DFT results

RuAl in Pm-3m, free-standing 0.75 nm thick (100) film, 5 atomic layers, both faces Al-terminated, with 5.6 O atoms/nm² adsorbed in an ordered layer on the top face, 300 K, current along [011]; RPBE on rescaled r2SCAN geometries (remark: not checked against measurements); ballistic conductance per width 5.46 G₀/nm; ballistic conductance per cross-sectional area 0.561 ×10¹⁵ S/m²; ratio to the bulk's ballistic conductance per area 0.422; ratio to the bulk's conductivity (at the same constant relaxation time) 0.326; ratio to the clean film's ballistic conductance (along the same crystal direction) 1.21
Cu in Fm-3m, No. 225, unsupported 1.86-nm-thick nanosheet with (111) faces, made, 9 atomic layers thick, [10-1] transport direction, T = 300 K; PBEsol on rescaled r2SCAN geometries (remark: not checked against measurements); ballistic conductance per width 28.6 G₀/nm; ballistic conductance per cross-sectional area 1.20 ×10¹⁵ S/m²; ratio to the bulk's ballistic conductance per area 1.01; ratio to the bulk's conductivity (at the same constant relaxation time) 0.950
Al1 Ni1 in Pm-3m, No. 221, unsupported 1.07-nm-thick nanosheet with (111) faces, made, 13-atomic-layer slab, Al termination on both surfaces, ordered H overlayer adsorbed on the upper one at a coverage of 7.1 atoms/nm², 300 K, current ∥ [10-1]; RPBE on rescaled r2SCAN geometries (remark: not checked against measurements); ballistic conductance per width (Fermi level shifted by -0.2 eV) 8.70 G₀/nm; ballistic conductance per width (Fermi level shifted by -0.1 eV) 9.52 G₀/nm; ballistic conductance per width (Fermi level shifted by +0.1 eV) 9.75 G₀/nm; ballistic conductance per width (Fermi level shifted by +0.2 eV) 10.4 G₀/nm
Al1 Pt1 in P2_13, No. 198, unsupported 0.69-nm-thick nanosheet with (110) faces, made, 12-atomic-layer slab, Al-terminated on both sides, unrelaxed spacing of 0.65 Å to the subsurface Al/Pt layer, T = 300 K, transport along [001]; PBEsol on rescaled r2SCAN geometries (remark: not checked against measurements); ballistic conductance per width (Fermi level shifted by -0.2 eV) 4.79 G₀/nm; ballistic conductance per width (Fermi level shifted by -0.1 eV) 4.41 G₀/nm; ballistic conductance per width (Fermi level shifted by +0.1 eV) 4.71 G₀/nm; ballistic conductance per width (Fermi level shifted by +0.2 eV) 4.09 G₀/nm